Relaxed structures from a DFT study of CoCp(CO)2 adsorbed on fluorinated monoclinic HfO2(001), with 7.6 bridging F per nm²

They can include metastable forms and reference structures, such as a clean host or a free molecule. Learned potentials proposed many of the starting structures, and made any amorphous part.

A slab (C7CoF16H5Hf32O58), relaxed in r2SCAN+rVV10 with the first 28 atoms held:
119
Lattice="10.179 0 0 0 10.3684 0 0 0 31" pbc="T T F"
F 4.031 1.17 5
F 9.121 1.17 5
F 4.032 6.354 5
F 9.121 6.354 5
O 4.256 3.743 5.235
O 9.346 3.743 5.235
O 4.256 8.927 5.235
O 9.346 8.927 5.235
F 1.398 0.967 5.609
F 6.487 0.967 5.609
F 1.398 6.151 5.609
F 6.488 6.151 5.609
Hf 3.034 4.912 6.149
Hf 8.123 4.912 6.149
Hf 3.034 10.096 6.149
Hf 8.123 10.096 6.149
Hf 0.001 2.387 6.374
Hf 5.09 2.387 6.374
Hf 0.001 7.572 6.374
Hf 5.09 7.572 6.374
O 1.676 3.53 6.748
O 6.765 3.53 6.748
O 1.676 8.714 6.748
O 6.765 8.714 6.748
O 3.606 1.24 7.465
O 8.695 1.24 7.466
O 3.606 6.424 7.466
O 8.695 6.424 7.465
O 4.035 3.888 7.774
O 9.128 3.889 7.77
O 4.037 9.074 7.771
O 9.13 9.074 7.766
O 0.852 1.601 8.264
O 5.939 1.602 8.268
O 0.853 6.783 8.264
O 5.94 6.783 8.268
Hf 2.458 2.776 8.67
Hf 7.552 2.772 8.663
Hf 2.459 7.961 8.667
Hf 7.551 7.959 8.661
Hf 4.705 0.227 9.114
Hf 9.801 0.225 9.113
Hf 4.705 5.409 9.113
Hf 9.803 5.407 9.114
O 6.358 4.214 9.448
O 1.277 9.409 9.45
O 6.364 9.415 9.434
O 1.276 4.218 9.459
O 3.137 1.326 10.061
O 8.23 1.325 10.056
O 3.139 6.509 10.057
O 8.23 6.508 10.054
O 8.707 3.846 10.343
O 3.619 9.029 10.347
O 8.707 9.031 10.329
O 3.618 3.844 10.362
O 5.472 0.939 10.969
O 0.398 0.953 10.956
O 0.4 6.133 10.952
O 5.475 6.114 10.958
Hf 7.132 4.931 11.283
Hf 2.064 4.954 11.307
Hf 2.064 10.14 11.295
Hf 7.138 10.124 11.276
Hf 9.387 2.402 11.732
Hf 4.292 7.578 11.735
Hf 9.379 7.581 11.714
Hf 4.29 2.4 11.753
O 5.926 3.535 12.127
O 0.827 3.57 12.131
O 0.823 8.746 12.102
O 5.947 8.694 12.076
O 7.794 1.279 12.638
O 2.716 6.487 12.648
O 7.793 6.454 12.632
O 2.711 1.303 12.658
O 8.25 3.924 12.926
O 3.165 9.15 12.933
O 8.258 9.115 12.907
O 3.17 3.965 12.963
O 10.126 6.856 13.63
O 5.048 1.662 13.694
O 10.141 1.676 13.654
O 5.055 6.843 13.665
Hf 1.667 2.781 14.019
Hf 6.753 2.76 14.022
Hf 6.775 7.925 13.978
Hf 1.648 7.956 13.979
Hf 8.807 0.268 14.237
Hf 8.818 5.433 14.242
Hf 3.702 0.275 14.323
Hf 3.706 5.471 14.348
F 5.422 9.392 14.613
F 5.39 4.191 14.748
F 0.291 4.231 14.782
F 0.288 9.416 14.758
O 2.384 1.388 15.186
O 7.586 1.411 15.196
O 2.316 6.55 15.15
O 7.608 6.598 15.186
F 2.758 3.947 15.434
F 7.839 3.979 15.401
F 2.756 9.093 15.393
F 7.849 9.159 15.372
O 4.625 6.215 16.492
O 4.537 0.238 16.771
C 5.061 7.11 17.092
H 8.498 7.769 17.294
C 5.013 9.675 17.273
Co 5.831 8.347 17.973
C 7.887 8.025 18.143
H 7.898 10.246 18.139
C 7.557 9.321 18.579
H 7.139 6.033 18.822
C 7.136 7.106 18.941
C 6.631 9.206 19.685
C 6.391 7.84 19.923
H 6.186 10.034 20.215
H 5.733 7.424 20.67

A slab (C7CoF16H5Hf32O58), relaxed in r2SCAN+rVV10 with the first 28 atoms held:
119
Lattice="10.179 0 0 0 10.3684 0 0 0 31" pbc="T T F"
F 4.031 1.17 5
F 9.121 1.17 5
F 4.032 6.354 5
F 9.121 6.354 5
O 4.256 3.743 5.235
O 9.346 3.743 5.235
O 4.256 8.927 5.235
O 9.346 8.927 5.235
F 1.398 0.967 5.609
F 6.487 0.967 5.609
F 1.398 6.151 5.609
F 6.488 6.151 5.609
Hf 3.034 4.912 6.149
Hf 8.123 4.912 6.149
Hf 3.034 10.096 6.149
Hf 8.123 10.096 6.149
Hf 0.001 2.387 6.374
Hf 5.09 2.387 6.374
Hf 0.001 7.572 6.374
Hf 5.09 7.572 6.374
O 1.676 3.53 6.748
O 6.765 3.53 6.748
O 1.676 8.714 6.748
O 6.765 8.714 6.748
O 3.606 1.24 7.465
O 8.695 1.24 7.466
O 3.606 6.424 7.466
O 8.695 6.424 7.465
O 4.037 3.889 7.769
O 9.127 3.888 7.769
O 4.04 9.073 7.769
O 9.124 9.073 7.774
O 0.85 1.6 8.266
O 5.943 1.597 8.265
O 0.853 6.782 8.264
O 5.941 6.784 8.264
Hf 2.46 2.773 8.663
Hf 7.551 2.775 8.665
Hf 2.461 7.958 8.664
Hf 7.546 7.961 8.669
Hf 4.716 0.223 9.116
Hf 9.797 0.227 9.115
Hf 4.705 5.411 9.112
Hf 9.795 5.41 9.111
O 6.357 4.218 9.448
O 1.276 9.409 9.441
O 1.266 4.214 9.451
O 6.366 9.403 9.462
O 3.142 1.324 10.056
O 8.229 1.324 10.058
O 3.138 6.51 10.055
O 8.227 6.512 10.057
O 3.61 3.848 10.341
O 8.704 3.844 10.341
O 3.624 9.028 10.342
O 8.71 9.034 10.36
O 5.488 6.141 10.949
O 0.393 0.943 10.96
O 5.485 0.947 10.962
O 0.387 6.129 10.953
Hf 2.045 4.942 11.285
Hf 7.141 4.946 11.282
Hf 2.053 10.124 11.282
Hf 7.155 10.139 11.311
Hf 4.282 2.397 11.729
Hf 9.38 2.395 11.74
Hf 4.307 7.59 11.733
Hf 9.383 7.587 11.738
O 0.819 3.564 12.133
O 5.896 3.573 12.115
O 0.854 8.704 12.09
O 5.931 8.742 12.134
O 2.692 1.281 12.642
O 7.801 1.302 12.65
O 2.728 6.464 12.635
O 7.797 6.476 12.645
O 3.154 3.93 12.927
O 8.241 3.943 12.913
O 3.173 9.121 12.917
O 8.265 9.143 12.968
O 5.03 1.679 13.647
O 10.17 6.813 13.65
O 10.13 1.684 13.672
O 5.074 6.846 13.671
Hf 1.659 2.766 14.022
Hf 6.73 2.78 13.999
Hf 1.683 7.934 13.988
Hf 6.771 7.965 14.023
Hf 8.809 5.437 14.249
Hf 3.712 0.265 14.26
Hf 3.724 5.441 14.252
Hf 8.797 0.304 14.354
F 0.303 9.351 14.651
F 0.289 4.228 14.782
F 5.375 4.233 14.78
F 5.384 9.415 14.761
O 2.47 1.408 15.188
O 7.423 1.393 15.165
O 2.491 6.588 15.186
O 7.602 6.61 15.193
F 2.745 3.977 15.397
F 7.84 3.967 15.382
F 2.752 9.146 15.375
F 7.836 9.152 15.447
O 9.767 0.778 16.467
H 8.987 7.488 16.971
C 0.067 0.008 17.208
H 1.326 6.54 17.326
C 9.607 7.591 17.851
C 0.733 7.092 18.041
C 2.311 9.853 18.13
O 3.371 10.288 18.077
Co 0.725 9.18 18.191
C 9.225 8.318 19.038
H 8.286 8.831 19.173
C 1.168 7.536 19.334
H 2.141 7.346 19.761
C 0.109 8.257 19.965
H 0.136 8.704 20.945
